According to rev-vdW-DF2, inward diffusion of O at the Ni/Si-terminated NiSi(010) surface (axes b < a < c, 1.7 O atoms/nm², from its most stable site up to 2.15 Å deep to that 2.15 to 4.3 Å deep) (remark: not checked against measurements; rough, as the saddle is mainly a motion of other atoms; the saddle leads to a state with a displaced host atom) has a zero-point correction to the barrier of -0.02 eV and a rate prefactor (300 °C) of 7e+12 s⁻¹.